| compound | space group | theory | result |
|---|---|---|---|
| intermetallic SrRh2Al5 | Immm | r2SCAN meta-GGA | number of electrons in occupied 4d states per Rh atom 8.6; occupied Rh 4d band centre relative to E_F -3.02 eV; number of electrons in occupied 3p states per Al atom 2.1; occupied Al 3p band centre relative to E_F -3.19 eV |
| BiHSe2O6 | Cc | r2SCAN+rVV10 | shear modulus 18.7 GPa; elastic modulus 45.5 GPa; transverse contraction ratio 0.22; density 5.45 g/cc; inverse volume compressibility 24.4 GPa; universal elastic anisotropy (A_U) 1.4 |